Relaxed structures from a DFT study of atomic O adsorbed on Si-terminated tetragonal WSi2(112) precovered with 9.6 CO per nm²

They can include metastable forms and reference structures, such as a clean host or a free molecule. Learned potentials proposed many of the starting structures, and made any amorphous part.

A slab (C12O13Si60W24), relaxed in rev-vdW-DF2 with the first 48 atoms held:
109
Lattice="12.8777 0 0 -3.2607 9.6582 0 0 0 25" pbc="T T F"
Si 3.079 3.092 6
Si 9.518 3.092 6
Si -0.154 6.311 6
Si 6.285 6.311 6
Si 3.051 9.531 6
Si 9.49 9.531 6
Si 5.51 2.3 6.67
Si 11.949 2.3 6.67
Si 2.276 5.519 6.67
Si 8.715 5.519 6.67
Si -0.957 8.739 6.67
Si 5.482 8.739 6.67
W 1.479 1.485 7.322
W 7.918 1.485 7.322
W 4.685 4.705 7.322
W 11.124 4.705 7.322
W 1.451 7.924 7.322
W 7.89 7.924 7.322
Si 3.887 0.671 7.973
Si 10.326 0.671 7.973
Si 0.654 3.89 7.973
Si 7.093 3.89 7.973
Si 3.86 7.109 7.973
Si 10.299 7.109 7.973
Si 3.085 3.098 8.643
Si 9.524 3.098 8.643
Si -0.148 6.317 8.643
Si 6.29 6.317 8.643
Si 3.057 9.537 8.643
Si 9.496 9.537 8.643
W 5.493 2.283 9.294
W 11.932 2.283 9.294
W 2.26 5.503 9.294
W 8.699 5.503 9.294
W -0.973 8.722 9.294
W 5.465 8.722 9.294
Si 1.462 1.468 9.946
Si 7.901 1.468 9.946
Si 4.668 4.688 9.946
Si 11.107 4.688 9.946
Si 1.435 7.907 9.946
Si 7.874 7.907 9.946
Si 3.893 0.676 10.616
Si 10.332 0.676 10.616
Si 0.66 3.896 10.616
Si 7.099 3.896 10.616
Si 3.866 7.115 10.616
Si 10.304 7.115 10.616
W 3.073 3.09 11.279
W 9.493 3.087 11.307
W -0.147 6.295 11.341
W 3.044 9.533 11.316
W 9.488 9.52 11.327
W 6.278 6.311 11.359
Si 5.455 2.304 11.868
Si 11.894 2.265 11.933
Si 8.692 5.515 11.93
Si -0.905 8.663 11.873
Si 5.493 8.718 11.924
Si 2.264 5.478 11.954
Si 1.477 1.612 12.456
Si 7.886 1.518 12.644
Si 11.127 4.637 12.644
Si 1.47 7.979 12.605
Si 4.563 4.655 12.849
Si 7.936 7.999 12.813
W 3.814 0.684 13.296
W 0.655 3.871 13.294
W 7.076 3.912 13.341
W 3.838 7.137 13.336
W 10.369 7.073 13.274
W 10.291 0.749 13.35
Si 9.458 3.26 13.846
Si -0.273 6.173 13.887
Si 6.223 6.38 13.893
Si -2.158 9.458 13.859
Si 2.966 9.619 13.873
Si 3.017 3.027 14.2
Si -0.401 1.567 14.481
Si 5.408 2.361 14.455
Si 5.193 9.057 14.515
Si 2.119 5.585 14.6
Si 8.597 5.929 14.638
C 9.717 1.559 15.12
O 0.818 6.627 15.07
C 3.471 0.057 15.178
C -2.063 7.22 15.224
C 0.261 3.8 15.274
C 6.954 4.103 15.347
C 3.552 7.245 15.338
Si 7.878 8.969 15.433
C 9.72 4.578 15.485
C 3.068 4.275 15.793
C 5.873 1.607 16.089
O 9.397 1.775 16.242
C 8.229 7.108 16.166
C 12.286 0.743 16.289
C 6.07 8.777 16.26
O 0.104 9.432 16.299
O 0.152 3.863 16.434
O -1.808 7.292 16.359
O 6.901 4.214 16.509
O 10.23 4.37 16.524
O 3.386 7.371 16.485
O 3.634 4.322 16.836
O 6.025 1.264 17.179
O 8.175 6.904 17.336
O -0.187 0.892 17.393
O 5.745 8.524 17.376

A slab (C12O13Si60W24), relaxed in rev-vdW-DF2 with the first 48 atoms held:
109
Lattice="12.8777 0 0 -3.2607 9.6582 0 0 0 25" pbc="T T F"
Si 3.079 3.092 6
Si 9.518 3.092 6
Si -0.154 6.311 6
Si 6.285 6.311 6
Si 3.051 9.531 6
Si 9.49 9.531 6
Si 5.51 2.3 6.67
Si 11.949 2.3 6.67
Si 2.276 5.519 6.67
Si 8.715 5.519 6.67
Si -0.957 8.739 6.67
Si 5.482 8.739 6.67
W 1.479 1.485 7.322
W 7.918 1.485 7.322
W 4.685 4.705 7.322
W 11.124 4.705 7.322
W 1.451 7.924 7.322
W 7.89 7.924 7.322
Si 3.887 0.671 7.973
Si 10.326 0.671 7.973
Si 0.654 3.89 7.973
Si 7.093 3.89 7.973
Si 3.86 7.109 7.973
Si 10.299 7.109 7.973
Si 3.085 3.098 8.643
Si 9.524 3.098 8.643
Si -0.148 6.317 8.643
Si 6.29 6.317 8.643
Si 3.057 9.537 8.643
Si 9.496 9.537 8.643
W 5.493 2.283 9.294
W 11.932 2.283 9.294
W 2.26 5.503 9.294
W 8.699 5.503 9.294
W -0.973 8.722 9.294
W 5.465 8.722 9.294
Si 1.462 1.468 9.946
Si 7.901 1.468 9.946
Si 4.668 4.688 9.946
Si 11.107 4.688 9.946
Si 1.435 7.907 9.946
Si 7.874 7.907 9.946
Si 3.893 0.676 10.616
Si 10.332 0.676 10.616
Si 0.66 3.896 10.616
Si 7.099 3.896 10.616
Si 3.866 7.115 10.616
Si 10.304 7.115 10.616
W 3.076 3.101 11.264
W 9.495 3.076 11.334
W 3.038 9.535 11.333
W 9.5 9.514 11.316
W -0.158 6.301 11.362
W 6.265 6.305 11.356
Si -0.895 8.659 11.83
Si 5.46 2.274 11.914
Si 11.893 2.282 11.902
Si 8.677 5.509 11.937
Si 5.464 8.703 11.866
Si 2.269 5.492 11.969
Si 1.488 1.632 12.411
Si 1.48 7.992 12.624
Si 7.867 1.488 12.711
Si 11.081 4.653 12.67
Si 7.898 7.948 12.651
Si 4.584 4.67 12.759
W 3.777 0.684 13.269
W 0.65 3.892 13.278
W 10.396 0.682 13.378
W 7.101 3.922 13.351
W 3.861 7.129 13.375
W 10.319 7.104 13.371
Si -1.959 9.482 13.839
Si 9.479 3.127 13.905
Si -0.275 6.235 13.883
Si 3.015 9.597 14.006
Si 6.139 6.312 14.061
Si 2.884 2.974 14.3
Si -0.254 1.65 14.364
Si 5.223 2.536 14.429
Si 5.29 9.012 14.439
Si 8.616 5.66 14.576
Si 2.093 5.55 14.653
Si 8.605 8.887 14.972
O 0.81 6.624 15.093
C 0.302 9.641 15.142
C 10.091 1.436 15.233
C 0.075 3.901 15.205
C -2.173 7.104 15.347
C 6.941 3.894 15.366
C 7.336 6.692 15.399
C 3.674 6.933 15.36
C 9.641 4.431 15.627
C 6.008 1.23 15.652
C 2.857 4.114 15.946
O 7.75 7.853 16.008
C -0.189 0.692 16.102
O 0.201 9.293 16.246
O -0.153 3.962 16.348
C 5.368 8.925 16.329
O 9.996 1.629 16.392
O 6.902 3.862 16.532
O 3.67 6.957 16.536
O -1.953 7.113 16.489
O 10.017 4.214 16.716
O 6.205 1 16.795
O 3.227 4.14 17.07
O 0.288 0.778 17.187
O 5.425 9.009 17.466

A slab (C12O13Si60W24), relaxed in rev-vdW-DF2 with the first 48 atoms held:
109
Lattice="12.8777 0 0 -3.2607 9.6582 0 0 0 25" pbc="T T F"
Si 3.079 3.092 6
Si 9.518 3.092 6
Si -0.154 6.311 6
Si 6.285 6.311 6
Si 3.051 9.531 6
Si 9.49 9.531 6
Si 5.51 2.3 6.67
Si 11.949 2.3 6.67
Si 2.276 5.519 6.67
Si 8.715 5.519 6.67
Si -0.957 8.739 6.67
Si 5.482 8.739 6.67
W 1.479 1.485 7.322
W 7.918 1.485 7.322
W 4.685 4.705 7.322
W 11.124 4.705 7.322
W 1.451 7.924 7.322
W 7.89 7.924 7.322
Si 3.887 0.671 7.973
Si 10.326 0.671 7.973
Si 0.654 3.89 7.973
Si 7.093 3.89 7.973
Si 3.86 7.109 7.973
Si 10.299 7.109 7.973
Si 3.085 3.098 8.643
Si 9.524 3.098 8.643
Si -0.148 6.317 8.643
Si 6.29 6.317 8.643
Si 3.057 9.537 8.643
Si 9.496 9.537 8.643
W 5.493 2.283 9.294
W 11.932 2.283 9.294
W 2.26 5.503 9.294
W 8.699 5.503 9.294
W -0.973 8.722 9.294
W 5.465 8.722 9.294
Si 1.462 1.468 9.946
Si 7.901 1.468 9.946
Si 4.668 4.688 9.946
Si 11.107 4.688 9.946
Si 1.435 7.907 9.946
Si 7.874 7.907 9.946
Si 3.893 0.676 10.616
Si 10.332 0.676 10.616
Si 0.66 3.896 10.616
Si 7.099 3.896 10.616
Si 3.866 7.115 10.616
Si 10.304 7.115 10.616
W 3.076 3.101 11.263
W 9.494 3.076 11.335
W 3.038 9.535 11.332
W 9.5 9.514 11.316
W -0.158 6.301 11.363
W 6.265 6.305 11.356
Si -0.895 8.659 11.83
Si 5.46 2.274 11.915
Si 11.893 2.282 11.902
Si 8.677 5.509 11.937
Si 5.463 8.703 11.866
Si 2.269 5.492 11.969
Si 1.488 1.631 12.411
Si 1.481 7.992 12.625
Si 7.865 1.488 12.713
Si 11.08 4.653 12.671
Si 7.898 7.948 12.651
Si 4.584 4.671 12.756
W 3.776 0.683 13.269
W 0.649 3.892 13.277
W 10.396 0.682 13.378
W 7.099 3.922 13.351
W 3.862 7.127 13.375
W 10.319 7.103 13.371
Si -1.96 9.482 13.838
Si 9.478 3.127 13.906
Si -0.274 6.238 13.883
Si 3.012 9.595 14.008
Si 6.141 6.313 14.057
Si 2.881 2.973 14.302
Si -0.254 1.65 14.363
Si 5.219 2.538 14.429
Si 5.288 9.013 14.438
Si 8.615 5.66 14.576
Si 2.092 5.549 14.655
Si 8.605 8.888 14.972
O 0.812 6.625 15.093
C 0.298 9.641 15.142
C 10.091 1.436 15.233
C 0.06 3.906 15.2
C -2.173 7.102 15.347
C 6.932 3.897 15.366
C 7.335 6.694 15.398
C 3.699 6.907 15.36
C 9.631 4.429 15.631
C 6.004 1.23 15.653
C 2.838 4.103 15.953
O 7.747 7.855 16.007
C -0.189 0.693 16.103
O 0.195 9.292 16.245
O -0.177 3.969 16.341
C 5.359 8.93 16.328
O 9.998 1.628 16.393
O 6.888 3.869 16.531
O 3.716 6.914 16.536
O -1.954 7.11 16.49
O 9.996 4.209 16.724
O 6.197 1.003 16.797
O 3.178 4.119 17.086
O 0.288 0.78 17.187
O 5.411 9.016 17.465

A slab (C12O13Si60W24), relaxed in rev-vdW-DF2 with the first 48 atoms held:
109
Lattice="12.8777 0 0 -3.2607 9.6582 0 0 0 25" pbc="T T F"
Si 3.079 3.092 6
Si 9.518 3.092 6
Si -0.154 6.311 6
Si 6.285 6.311 6
Si 3.051 9.531 6
Si 9.49 9.531 6
Si 5.51 2.3 6.67
Si 11.949 2.3 6.67
Si 2.276 5.519 6.67
Si 8.715 5.519 6.67
Si -0.957 8.739 6.67
Si 5.482 8.739 6.67
W 1.479 1.485 7.322
W 7.918 1.485 7.322
W 4.685 4.705 7.322
W 11.124 4.705 7.322
W 1.451 7.924 7.322
W 7.89 7.924 7.322
Si 3.887 0.671 7.973
Si 10.326 0.671 7.973
Si 0.654 3.89 7.973
Si 7.093 3.89 7.973
Si 3.86 7.109 7.973
Si 10.299 7.109 7.973
Si 3.085 3.098 8.643
Si 9.524 3.098 8.643
Si -0.148 6.317 8.643
Si 6.29 6.317 8.643
Si 3.057 9.537 8.643
Si 9.496 9.537 8.643
W 5.493 2.283 9.294
W 11.932 2.283 9.294
W 2.26 5.503 9.294
W 8.699 5.503 9.294
W -0.973 8.722 9.294
W 5.465 8.722 9.294
Si 1.462 1.468 9.946
Si 7.901 1.468 9.946
Si 4.668 4.688 9.946
Si 11.107 4.688 9.946
Si 1.435 7.907 9.946
Si 7.874 7.907 9.946
Si 3.893 0.676 10.616
Si 10.332 0.676 10.616
Si 0.66 3.896 10.616
Si 7.099 3.896 10.616
Si 3.866 7.115 10.616
Si 10.304 7.115 10.616
W 3.058 3.094 11.322
W 9.506 3.073 11.311
W -0.145 6.301 11.34
W 3.065 9.535 11.312
W 9.457 9.51 11.315
W 6.266 6.297 11.356
Si 5.477 2.316 11.855
Si 11.928 2.268 11.899
Si 2.256 5.489 11.939
Si 8.706 5.498 11.926
Si 5.473 8.728 11.902
Si -0.958 8.718 12.014
Si 1.5 1.466 12.65
Si 7.892 1.52 12.642
Si 11.13 4.632 12.634
Si 1.469 8.001 12.588
Si 7.86 7.919 12.675
Si 4.616 4.683 12.771
W 3.91 0.726 13.227
W 10.354 7.076 13.249
W 0.646 3.882 13.309
W 7.089 3.937 13.344
W 3.844 7.121 13.334
W 10.32 0.737 13.378
Si 9.475 3.278 13.854
Si -0.273 6.214 13.86
Si 6.227 6.388 13.914
Si 9.661 9.364 13.871
Si 2.993 9.594 13.889
Si 3.082 3.046 14.043
Si -0.452 1.861 14.544
Si 5.503 2.304 14.45
Si 5.245 8.991 14.52
Si 2.115 5.626 14.569
Si 8.618 5.972 14.675
O 0.825 6.68 15.034
C 3.206 0.251 15.058
C 9.637 1.541 15.106
C -1.99 7.277 15.166
C 0.291 3.963 15.293
C 6.915 4.158 15.34
C 3.555 7.224 15.329
C 9.705 4.589 15.524
Si 7.901 9.087 15.598
C 3.082 4.311 15.663
O 2.867 0.091 16.154
C 5.815 1.642 16.154
O 9.216 1.762 16.196
C 8.263 7.168 16.218
O -1.756 7.359 16.306
C 6.043 8.778 16.308
C 12.204 0.972 16.361
O 0.158 4.077 16.45
O 6.813 4.276 16.5
O 3.388 7.34 16.48
O 10.184 4.355 16.572
O 3.534 4.191 16.756
O 5.846 1.282 17.247
O 8.201 6.912 17.379
O 5.704 8.495 17.411
O -0.301 1.23 17.456

A slab (C12O12Si60W24), relaxed in rev-vdW-DF2 with the first 48 atoms held:
108
Lattice="12.8777 0 0 -3.2607 9.6582 0 0 0 25" pbc="T T F"
Si 3.079 3.092 6
Si 9.518 3.092 6
Si -0.154 6.311 6
Si 6.285 6.311 6
Si 3.051 9.531 6
Si 9.49 9.531 6
Si 5.51 2.3 6.67
Si 11.949 2.3 6.67
Si 2.276 5.519 6.67
Si 8.715 5.519 6.67
Si -0.957 8.739 6.67
Si 5.482 8.739 6.67
W 1.479 1.485 7.322
W 7.918 1.485 7.322
W 4.685 4.705 7.322
W 11.124 4.705 7.322
W 1.451 7.924 7.322
W 7.89 7.924 7.322
Si 3.887 0.671 7.973
Si 10.326 0.671 7.973
Si 0.654 3.89 7.973
Si 7.093 3.89 7.973
Si 3.86 7.109 7.973
Si 10.299 7.109 7.973
Si 3.085 3.098 8.643
Si 9.524 3.098 8.643
Si -0.148 6.317 8.643
Si 6.29 6.317 8.643
Si 3.057 9.537 8.643
Si 9.496 9.537 8.643
W 5.493 2.283 9.294
W 11.932 2.283 9.294
W 2.26 5.503 9.294
W 8.699 5.503 9.294
W -0.973 8.722 9.294
W 5.465 8.722 9.294
Si 1.462 1.468 9.946
Si 7.901 1.468 9.946
Si 4.668 4.688 9.946
Si 11.107 4.688 9.946
Si 1.435 7.907 9.946
Si 7.874 7.907 9.946
Si 3.893 0.676 10.616
Si 10.332 0.676 10.616
Si 0.66 3.896 10.616
Si 7.099 3.896 10.616
Si 3.866 7.115 10.616
Si 10.304 7.115 10.616
W 3.083 3.107 11.223
W -0.171 6.268 11.296
W 6.271 6.308 11.346
W 3.023 9.519 11.336
W 9.502 9.525 11.326
W 9.503 3.078 11.353
Si -0.885 8.645 11.844
Si 5.446 2.26 11.929
Si 11.908 2.285 11.939
Si 2.229 5.518 11.895
Si 5.464 8.703 11.877
Si 8.681 5.516 11.954
Si 1.508 1.654 12.41
Si 4.678 4.701 12.565
Si 7.864 1.508 12.684
Si 11.169 4.701 12.706
Si 7.912 7.949 12.689
Si 1.433 7.947 12.763
W 3.773 0.681 13.297
W 3.846 7.109 13.349
W 10.324 7.101 13.305
W 10.353 0.687 13.419
W 0.709 3.914 13.362
W 7.081 3.94 13.365
Si -0.042 6.42 13.847
Si -2.091 9.499 13.808
Si 9.496 3.11 13.88
Si 6.347 0.107 13.993
Si 6.113 6.317 14.152
Si 2.874 4.967 14.344
Si -0.314 1.767 14.444
Si 5.128 2.622 14.456
Si 5.274 8.913 14.452
Si 8.658 5.676 14.58
Si 2.69 2.61 14.672
Si 8.606 8.975 15.048
C 0.351 9.507 15.118
C 2.987 7.233 15.157
C 9.879 1.294 15.278
C 0.227 4.269 15.292
C -2.076 7.048 15.27
C 7.043 3.865 15.377
C 7.383 6.718 15.416
C 9.732 4.385 15.517
C 5.933 1.339 15.688
O 7.783 7.869 16.038
C 3.026 4.052 16.117
C 12.568 0.801 16.201
O 2.538 7.326 16.234
O 0.242 9.083 16.194
C 5.206 8.654 16.309
O 9.643 1.493 16.413
O 0.039 4.434 16.426
O -1.882 7.048 16.418
O 7.057 3.833 16.542
O 10.199 4.158 16.578
O 6.068 1.036 16.82
O 3.442 4.219 17.209
O 0.092 0.935 17.31
O 5.099 8.482 17.434
